Computed values

Within r2SCAN+U, Cu3OsO6 (Ia-3) is found to have an average volume per atom of 10.7 Å^3/atom.
Within r²SCAN, LaTi2N3 (I4/mmm) is found to have a formation energy from the elements of -1.57 eV per atom.